| compound | space group | functional | result |
|---|---|---|---|
| Tb2Ti2O5S2 | I4/mmm, no. 139 | r2SCAN | ρ 5.65 g cm⁻³; decomposition energy ΔEd (compound minus competing phases) -39 meV/atom |
| TaReN | P4/nmm, no. 129 | r2SCAN | shear modulus of elasticity 185 GPa; Young modulus 473 GPa |
| CsAgPtTe2 | P2/m, no. 10 | r2SCAN | mean atomic volume 31.6 Å^3/atom |
| Fe2UO6 | C2/m, no. 12 | r2SCAN | ρ 7.00 g cm⁻³; decomposition energy ΔEd (compound minus competing phases) 35 meV/atom; cohesion energy 5.88 eV/atom |